DFT results

Calculations on W2HfMoS4Se4 [Pm, No. 6] with r²SCAN+D3(BJ) yield an energy relative to the composition-weighted average of WMoS2Se2 and WHfS2Se2 in their Pm forms of -2.247 meV/atom.